Computed values

formula & space group & system & method & remark & result \\
\hline
MgO & - & Li incorporated on the Mg sublattice & HSE06 & - & shortest Li–O separation, defect charge 0 1.96 Å; off-center displacement of Li (charge state 0) 0.19 Å \\
HfO2 & Pca21 & Li on Hf's site & DD-RSH-CAM & - & shortest Li–O separation, defect charge +1 1.92 Å; off-center displacement of Li (charge state +1) 0.53 Å; shortest Li–O separation, defect charge 0 1.84 Å; off-center displacement of Li (charge state 0) 0.57 Å; shortest Li–O separation, defect charge -1 1.93 Å; off-center displacement of Li (charge state -1) 0.35 Å \\
sinoite (Si₂ON₂) & - & Li incorporated on the Si sublattice & HSE06 & - & shortest Li–O separation, defect charge +3 1.78 Å; off-center displacement of Li (charge state +3) 2.56 Å; shortest Li–O separation, defect charge +1 1.80 Å; off-center displacement of Li (charge state +1) 3.00 Å; shortest Li–O separation, defect charge -1 1.71 Å; off-center displacement of Li (charge state -1) 0.22 Å \\
bixbyite In₂O₃ & - & Li incorporated on the In sublattice, 24d site, 6-fold O coordination, mean distance 2.19 Å & DD-RSH-CAM & this charge state isn't settled & shortest Li–O separation, defect charge +4 1.76 Å; off-center displacement of Li (charge state +4) 0.79 Å; shortest Li–O separation, defect charge +3 1.87 Å; off-center displacement of Li (charge state +3) 0.73 Å; shortest Li–O separation, defect charge +1 2.01 Å; off-center displacement of Li (charge state +1) 0.45 Å \\
cubic Sc₂O₃ & - & interstitial Li & HSE06 & this charge state isn't settled & shortest Li–O separation, defect charge -1 2.01 Å; shortest Li–O separation, defect charge -2 1.93 Å; shortest Li–O separation, defect charge -3 1.90 Å \\
paratellurite (TeO₂) & - & interstitial Li & r2SCAN & this charge state isn't settled & shortest Li–O separation, defect charge -1 1.94 Å \\
quartz (SiO₂) & P3₂21, trigonal & interstitial Li & HSE06 & - & shortest Li–O separation, defect charge +1 1.95 Å; shortest Li–O separation, defect charge 0 1.82 Å \\